Calculated properties

compound & symmetry & functional & bulk modulus B_0 [GPa] & lab value \\
\hline
CuAlSe2 & P42/m & PET-OMat-S (machine-learned potential) & 11 & CuAlSe2 (chalcopyrite, I-42d): bulk modulus 84 GPa \\
Sn2ZnNi9 & P4/mmm, tetragonal & PBEsol & 193 & - \\
Zn2SrK2S4 & C2/m, monoclinic & PBEsol & 25 & - \\
CrMoV2N4 & P-6m2, hexagonal & SevenNet-l3i5 (machine-learned potential) & 304 & - \\